| Crystal | Space group | Functional | Bulk modulus B [GPa] |
|---|---|---|---|
| Dy$_{2}$Ni$_{3}$B$_{6}$ | Cmmm | DFT (r2SCAN) | 199 |